Simulation summary

Calculations on a Ga atom (bonded to 4 O; 3.93 Å from the defect) at an O vacancy (charge 0; the missing O was bonded to 2 In and 1 Ga; nearest metals In at 1.9 Å, In at 1.9 Å, Ga at 3.0 Å, In at 3.1 Å and Ga at 3.5 Å) in glassy InGaZnO₄ with LAK on r2SCAN geometries (remark: such values missed their lab check; a learned potential made the glass) yield a quadrupole coupling C_Q of ⁷¹Ga of -9.6 MHz.
With transition-state theory on optB88-vdW//r2SCAN+rVV10, we obtain for the reaction Ru(dmbd)(CO)3 → Ru(dmbd)(CO)2* + CO (Ru(dmbd)(CO)3 = tricarbonyl(2,3-dimethylbutadiene)ruthenium) at a full inhibitor layer of (dimethylamino)trimethylsilane (bound by SiMe3(NMe2) + H* → SiC3H9* + C2H7N; 2.8 per nm²), less one molecule per cell, on non-crystalline SiO₂ with 4.1 surface OH groups per square nanometer (1.45 nm² cell, gas at 10 Pa) (remark: not checked against measurements; a spectator ligand has slipped on or left its metal; from a constrained structure, not a true saddle; one patch of a glass that a learned potential made; the constraint may raise the top; the slab has a lower form; the true top may be higher; with estimated vibrations) a log10 of the net rate per site in s⁻¹, ignoring competing reactions (150 °C) of -28.1, a log10 of the net rate per site in s⁻¹, ignoring competing reactions (250 °C) of -23.5 and a log10 of the net rate per site in s⁻¹, ignoring competing reactions (350 °C) of -20.2.